DFT results

near-interfacial V_O defect with one H atom added, a-ZrO2 on a-Al2O3 (5.4 Å from interface 1 on the amorphous ZrO2 side) was studied in r2SCAN meta-GGA (remark: one site in one model; a lower structure may be missing; the passivant doesn't stay bonded at the defect; not checked against measurements), where its energy required to remove the H atom to a free neutral atom at fixed defect charge +2 equals 1.44 eV.